Compound, Symmetry, Case, Theory, Remark, Result
Cr + Sn system (two neutral atoms in free space), -, "state: lowest found, energy reference: free atoms", scalar-relativistic r2SCAN, not checked against measurements, interaction energy (1.3 Å apart) 46.47 eV; interaction energy (1.4 Å apart) 30.19 eV; interaction energy (1.5 Å apart) 19.41 eV; interaction energy (1.6 Å apart) 12.32 eV; interaction energy (1.8 Å apart) 4.498 eV; interaction energy (2 Å apart) 1.042 eV
SiCl2F2 adsorbed on Si-terminated NbSi2(10-12), -, -, rev-vdW-DF2, -, zero-point energy change on adsorption 0.02 eV; net Bader charge on the adsorbate -0.05 e; work function change on adsorption (one adsorbate per 1.53 nm²) 0.03 eV; highest harmonic wavenumber of the adsorbate 942 cm-1
CuAl2, I4/mcm, "phosphorus trapped by the aluminum vacancy, P coordinated by 2 Cu and 4 Al, vacancy formation energy included, P from PH3 releasing H2, removed Al referenced to elemental Al", PBEsol on rescaled r2SCAN geometries, not checked against measurements, solution energy (without zero-point energy) 0.41 eV; solution energy (with zero-point energy from r2SCAN) 0.23 eV
gas-phase dissociative electron attachment e⁻ + Ir(Me-amd)(C2H4) → Ir(Me-amd)⁻ (rearranged) + C2H4, -, "Me-amd: N,N'-dimethylacetamidinato", r2SCAN-D4//ωB97X-D3(BJ), "not checked against measurements; includes a large, rough spin-orbit shift", thermochemical threshold energy at 0 K 1.86 eV
H2 on C2H5-precovered Ru(0001) (5.9 C2H5/nm²), -, supercell area of 1.02 nm², RPBE//rev-vdW-DF2, "the same calculation in rev-vdW-DF2 missed its lab check on clean surfaces; a stray imaginary mode, so a lower structure may lie near; an adsorbed state may be short-lived", adsorption energy (negative if bound) 0.04 eV
gas-phase dissociative electron attachment e⁻ + GeMe(OMe)3 → Ge(OMe)3 + CH3⁻, -, -, PBE0-D3(BJ)//ωB97X-D3(BJ), not checked against measurements, thermochemical threshold energy at 0 K 3.40 eV
OH-terminated amorphous Al2O3 (7.2 OH nm⁻²), -, "Ti atom (bonded to 4 Br, and to 2 O of the surface) of intact adsorbed TiBr4, surface concentration Γ = 0.90 nm⁻²", HSE06 ΔSCF on r2SCAN+rVV10 geometries, "its lab check passed, but had no case like this; one small patch, and a learned potential made the glass; the surface is metastable, as it has a lower form; partly dissociated, with a bond stretched by over 18%; its calibration, in a metal, may not carry over; a bond of the surface opens; less sure, as electrons probably drifted into a level that the hole pulls down; less sure for a transition metal in a compound", "core-level Ti 2p3/2 binding energy (from the vacuum level of the adsorbate-free surface, calibrated to one measured line) 462.73 eV"
gas-phase ion-pair formation e⁻ + GeCl2(SMe2) → GeCl2⁻ + Me2S⁺ + e⁻, -, -, r2SCAN-D4//ωB97X-D3(BJ), not checked against measurements, thermochemical threshold energy at 0 K 7.74 eV
K + Pt system (two neutral atoms in free space), -, "state: lowest found, energy reference: free atoms", scalar-relativistic ωB97M-V, not checked against measurements, interaction energy (0.3 Å apart) 8506.1 eV; interaction energy (0.35 Å apart) 5712.4 eV; interaction energy (0.4 Å apart) 3944.6 eV; interaction energy (0.45 Å apart) 2783.7 eV; interaction energy (0.5 Å apart) 2013.3 eV; interaction energy (0.6 Å apart) 1125.3 eV
"bare Si(100), with buckled dimers (p(2×2))", -, "N atom (bonded to 2 C and Hf) of intact adsorbed HfCp(NMe2)3, coverage 0.85 per nm²", HSE06 ΔSCF on r2SCAN+rVV10 geometries, "not checked against measurements; partly dissociated, with a bond stretched by over 18%", core-level N 1s binding-energy shift (relative to N bonded to 2 C and Hf in gaseous HfCp(NMe2)3) 0.32 eV
"the aqueous conversion of [FeCl3(H2O)2]⁻ (trigonal bipyramidal, quintet) to [FeCl3(H2O)]⁻ (tetrahedral, quintet)", -, balanced by liquid water, ωB97M-V/SMD//B3LYP-D4 with no outer waters, not checked against measurements, standard Gibbs energy change at 25 °C -4.0 kJ/mol
unsupported 5-cation-layer Hf0.5Zr0.5O2 (101) slab cleaved from the tetragonal P42/nmc phase, -, "4 NH-for-O substitution(s) per 45 Å² surface cell on each side, layer-by-layer Hf/Zr ordering, indices of the 3.6 × 3.6 × 5.2 Å bulk cell", one-shot HSE06 on r2SCAN+rVV10 orbitals and geometries, not checked against measurements, "surface energy (mean of both faces, relative to the crystal and free NH3 and H2O at 0 K) 2.65 J/m2; energy relative to the bulk monoclinic (P21/c) phase and free NH3 and H2O at 0 K 872.1 meV per cation; energy of the crystal that it was cut from relative to the bulk monoclinic (P21/c) phase 125.9 meV per cation; energy change from the bare film (per O replaced by NH, taking up NH3 and giving off H2O, negative if favorable) 1.035 eV"
SrAu3Ge, P4/nmm, cell and coordinates from the r²SCAN meta-GGA, LAK + Boltzmann transport with a constant relaxation time, the same calculation in r2SCAN missed its lab check on Hall coefficients for a constant mean free path, ordinary weak-field Hall coefficient at 295 K (negative if electron-like) (field along a) -1.93 ×10⁻¹⁰ m³/C; ordinary weak-field Hall coefficient at 295 K (negative if electron-like) (field along c) -1.72 ×10⁻¹⁰ m³/C; ordinary weak-field Hall coefficient at 295 K (negative if electron-like) (averaged over directions) -1.86 ×10⁻¹⁰ m³/C
(001) face of bare monoclinic HfO2, -, "ordered monolayer of the amine C12H27N (R-NH2 → RNH2*, R = dodecyl), molecular coverage 2.53 nm⁻², 2 per periodic cell", rev-vdW-DF2, this kind of calculation missed its lab check; such tilts were far too large; includes a rearrangement of the surface, mean tilt of the tails from the surface normal 65 degrees
elementary step WOI* + * → WI* + O* on W(110), -, -, r2SCAN+rVV10//rev-vdW-DF2, this method puts whole depositions too far uphill; a pose with a barely broken bond is lower, reaction energy (each species adsorbed separately) 0.13 eV
amorphous gallium-zinc oxide (2:1 Ga:Zn), -, "O atom (bonded to 2 Ga and 2 Zn; 2.58 Å from the defect) at an O vacancy holding one H (charge -1; as H on metal; the missing O was bonded to 3 Ga; nearest metals Ga at 1.8 Å, Ga at 2.4 Å, Ga at 2.5 Å, Ga at 2.6 Å and Zn at 3.0 Å)", r2SCAN, "such values missed their lab check; a learned potential made the glass; metals trap two of the electrons, and in HSE06 such forms are almost never as stable as charge +1", quadrupole coupling C_Q of ¹⁷O 2.57 MHz; field-gradient asymmetry η 0.74
amorphous In-Ga-Zn-O (In:Ga:Zn = 2:1:3), -, "O atom (neighbours Zn at 2.02 Å (which has 4 O), Zn at 2.04 Å (4 O), In at 2.12 Å (5 O), Zn at 2.21 Å (5 O); 2.69 Å from the defect) at an O vacancy (charge +2; the missing O was bonded to 2 In and 1 Zn; nearest metals Zn at 2.1 Å, In at 2.2 Å, In at 2.3 Å, In at 3.3 Å and Zn at 3.5 Å)", HSE06 ΔSCF on r2SCAN geometries, "not checked against measurements; a learned potential made the glass; without the cell's charged background, about 0.2 eV higher per unit of positive charge", core-level O 1s binding-energy shift (relative to its element's mean in the defect-free film) 0.04 eV
amorphous indium-gallium oxide (1:1 In:Ga), -, "In atom (with a share of the trapped electrons; neighbours O at 2.16, 2.20, 2.24, 2.25 and 2.30 Å; nearest metal Ga at 2.95 Å; 3.12 Å from the defect) at an O vacancy holding one H (charge -1; as H on metal; the missing O was bonded to 1 In and 2 Ga; nearest metals Ga at 1.9 Å, Ga at 2.0 Å, In at 2.2 Å, In at 3.1 Å and Ga at 3.2 Å)", r2SCAN, "such values missed their lab check, which had only other elements; a learned potential made the glass; it may ionize in a larger cell; metals trap two of the electrons, and in HSE06 such forms are almost never as stable as charge +1", quadrupole coupling C_Q of ¹¹⁵In -163 MHz; field-gradient asymmetry η 0.47
amorphous InGaZnO4 (cooled at 270 K/ps), -, "Zn atom (bonded to 4 O; 2.36 Å from the defect) at interstitial H (charge +1; as a hydroxyl; nearest metals Zn at 2.4 Å, In at 2.6 Å, Ga at 2.6 Å, In at 2.8 Å and In at 2.9 Å)", LAK on r2SCAN geometries, such values missed their lab check; a learned potential made the glass, quadrupole coupling C_Q of ⁶⁷Zn -24.4 MHz
CF3CHO adsorbed on the Rh(211) surface, -, -, r2SCAN+rVV10//rev-vdW-DF2, the same calculation in rev-vdW-DF2 missed its lab check; the slab's lower magnetic state isn't used, "adsorption energy (negative if bound) -1.88 eV; formation energy (against H2O(g), CH4(g), HF(g) and H2(g)) 3.29 eV"
atomic H on the Cu(110) surface, -, "1.8 H atoms/nm², most stable site", rev-vdW-DF2, -, height of H above the clean surface's top atoms 0.58 Å; distance from H to the nearest Cu 1.71 Å; Bader charge of H -0.25 e
"methylated amorphous SiO2 (a model of SiOCH), with 2.8 Si-CH3 and 1.4 OH per nm²", -, "reaction MeSO3H → O3SMe* + H* (by O-H scission, opening one of the surface's Si-O bonds; MeSO3H = methanesulfonic acid), 1.45 nm² cell", r2SCAN+rVV10, one patch of a glass that a learned potential made; the slab may have a lower form, length of the new H-O bond in the product 0.96 Å; length of the new O-Si bond in the product 1.67 Å
InP, F-43m, "in tension along [100], other stresses relaxed", RPBE, the same calculation in r2SCAN missed its lab check, ideal tensile strength (first peak of the true stress) 16.2 GPa
CsCl-type MgPd, -, cell and coordinates from the r²SCAN meta-GGA, HSE06 + Boltzmann transport with a constant relaxation time, the same calculation in r2SCAN missed its lab check on Hall coefficients for a constant mean free path; the lattice has imaginary phonons at 295 K in one or more functionals, ordinary weak-field Hall coefficient at 295 K (negative if electron-like) -0.198 ×10⁻¹⁰ m³/C